Task: estimate the DFT-HSE06 result for Hf substituting for Nb in Ta3NbMo4 (space group P4/mmm) (1 in 4).
Answer: DOS within ~0.4 eV of E$_{F}$ 0.674 states/eV per atom

Task: estimate the SOGGA11 result for neutral Mg on the Y site ($\mathrm{Mg_{Y}}$) in Mg$_{3}$Y$_{3}$Au$_{2}$Cu (space group P31m, No. 157) (periodic cell with 27 atoms).
Answer: DOS within ~0.4 eV of E$_{F}$ 0.755 states/eV per atom